Relaxed structures from a DFT study of OH adsorbed on amorphous Si3N4 with 4.3 F and 4.3 NH per nm²

They can include metastable forms and reference structures, such as a clean host or a free molecule. Learned potentials proposed many of the starting structures, and made any amorphous part.

A slab (F5H19N41OSi31, net moment 1 μB), relaxed in r2SCAN+rVV10 with the first 39 atoms held:
97
Lattice="10.7284 0 0 0.5929 10.8538 0 0 0 26" pbc="T T F"
H 2.188 4.547 5
H 5.754 2.33 5.18
H 10.494 4.261 5.169
H 3.997 7.335 5.398
H 6.981 8.052 5.417
H 3.483 2.948 5.589
H 6.258 10.457 5.727
H 5.228 4.859 5.786
Si 1.007 4.577 5.898
H 1.956 8.568 6.009
H 10.335 1.802 6.179
N 3.734 6.919 6.282
Si 5.192 1.868 6.478
N 3.711 2.662 6.536
N 8.811 6.255 6.483
H 2.967 10.382 6.474
N 5.474 0.144 6.553
H 8.732 0.884 6.606
H 11.187 8.916 6.608
N 0.959 6.191 6.706
Si 7.428 7.49 6.714
N 8.138 0.096 6.828
Si 4.791 5.75 6.882
Si 2.231 7.385 6.867
N 10.335 8.554 7.019
N 1.193 3.546 7.276
Si 10.277 6.88 7.401
N 3.258 10.443 7.433
Si 10.619 2.415 7.501
N 6.178 6.616 7.522
Si 6.697 0.455 7.707
N 6.376 2.136 7.84
Si 2.889 3.427 7.774
Si 9.291 9.658 7.783
Si 8.696 4.95 7.914
N 7.897 8.588 7.904
N 9.094 3.269 7.985
N 3.942 4.813 8.137
N 2.371 7.853 8.543
Si 2.223 0.778 8.63
N 0.491 1.083 8.582
Si 3.513 9.249 8.635
Si 7.536 2.992 8.778
N 9.801 5.944 8.783
N 7.285 4.704 8.922
N 3.063 2.24 9.011
N 5.031 8.663 9.09
Si 6.718 8.972 9.133
Si 6.473 6.204 9.21
N 7.027 10.665 9.286
N 9.582 10.415 9.412
Si 3.983 5.047 9.846
N 3.329 10.517 9.83
Si 10.52 0.129 9.953
Si 1.949 7.013 10.103
N 7.175 7.585 10.105
N 8.108 2.127 10.161
N 5.069 6.269 10.245
Si 7.714 0.402 10.286
N 2.346 5.291 10.29
Si 10.01 5.651 10.442
N 4.667 3.716 10.618
Si 3.661 2.386 10.656
Si 4.672 7.901 10.661
N 0.883 9.55 10.738
N 10.558 4.02 10.751
N 11.087 6.949 10.76
Si 9.518 2.644 11.138
N 3.011 7.928 11.153
N 10.53 1.255 11.297
Si 1.459 4.184 11.335
Si 4.225 10.588 11.318
N 4.559 1.138 11.388
H 5.229 3.909 11.436
N 8.643 5.795 11.473
N 2.209 2.643 11.594
Si 7.897 7.309 11.616
Si 10.617 8.396 11.579
N 5.221 9.205 11.665
N 7.276 0.299 11.929
N 8.973 8.59 11.862
Si 2.083 9.233 11.943
H 8.566 5.107 12.212
Si 1.277 1.33 12.261
H 8.11 10.278 12.392
N 2.843 10.719 12.393
Si 5.893 1.111 12.493
F 8.918 3.026 12.563
H 5.443 9.078 12.646
F 6.169 2.644 12.826
F 1.377 4.881 12.769
F 6.861 7.223 12.825
N 0.905 8.564 12.978
F 0.82 1.749 13.715
H 1.025 7.859 13.689
O 5.466 0.318 13.851
H 4.755 0.678 14.385

A slab (F5H18N41Si31), relaxed in r2SCAN+rVV10 with the first 39 atoms held:
95
Lattice="10.7284 0 0 0.5929 10.8538 0 0 0 26" pbc="T T F"
H 2.188 4.547 5
H 5.754 2.33 5.18
H 10.494 4.261 5.169
H 3.997 7.335 5.398
H 6.981 8.052 5.417
H 3.483 2.948 5.589
H 6.258 10.457 5.727
H 5.228 4.859 5.786
Si 1.007 4.577 5.898
H 1.956 8.568 6.009
H 10.335 1.802 6.179
N 3.734 6.919 6.282
Si 5.192 1.868 6.478
N 3.711 2.662 6.536
N 8.811 6.255 6.483
H 2.967 10.382 6.474
N 5.474 0.144 6.553
H 8.732 0.884 6.606
H 11.187 8.916 6.608
N 0.959 6.191 6.706
Si 7.428 7.49 6.714
N 8.138 0.096 6.828
Si 4.791 5.75 6.882
Si 2.231 7.385 6.867
N 10.335 8.554 7.019
N 1.193 3.546 7.276
Si 10.277 6.88 7.401
N 3.258 10.443 7.433
Si 10.619 2.415 7.501
N 6.178 6.616 7.522
Si 6.697 0.455 7.707
N 6.376 2.136 7.84
Si 2.889 3.427 7.774
Si 9.291 9.658 7.783
Si 8.696 4.95 7.914
N 7.897 8.588 7.904
N 9.094 3.269 7.985
N 3.942 4.813 8.137
N 2.371 7.853 8.543
Si 2.217 0.778 8.626
N 0.494 1.086 8.588
Si 3.514 9.249 8.633
Si 7.535 2.995 8.773
N 9.808 5.945 8.785
N 7.284 4.707 8.921
N 3.062 2.245 9.017
N 5.033 8.672 9.089
Si 6.726 8.963 9.131
Si 6.47 6.211 9.219
N 7.031 10.658 9.281
N 9.597 10.412 9.402
Si 3.96 5.064 9.839
N 3.327 10.521 9.828
Si 10.519 0.116 9.965
Si 1.93 7.038 10.118
N 7.168 7.587 10.109
N 8.084 2.132 10.172
N 5.055 6.268 10.242
Si 7.735 0.359 10.285
N 2.326 5.309 10.296
Si 9.996 5.671 10.447
Si 3.608 2.422 10.662
N 4.645 3.734 10.652
Si 4.679 7.905 10.653
N 10.538 4.037 10.772
N 11.07 6.961 10.805
N 0.865 9.554 10.797
Si 9.506 2.653 11.14
N 3.018 7.943 11.149
N 10.522 1.267 11.296
Si 1.436 4.211 11.348
Si 4.219 10.589 11.308
N 4.544 1.164 11.386
H 5.054 4.016 11.536
N 8.621 5.805 11.465
N 2.186 2.665 11.611
Si 7.87 7.311 11.63
Si 10.634 8.385 11.689
N 5.215 9.222 11.667
N 7.295 0.219 11.912
Si 2.101 9.244 11.963
Si 6.078 1.254 12.071
N 8.997 8.49 12.067
Si 1.26 1.339 12.269
H 8.636 5.179 12.262
H 8.653 9.404 12.382
N 2.857 10.748 12.388
F 8.877 3.021 12.561
H 5.427 9.058 12.644
F 1.371 4.901 12.786
F 6.77 7.199 12.788
N 0.974 8.58 13.041
F 6.096 2.45 13.089
F 0.798 1.749 13.722
H 1.133 7.881 13.75
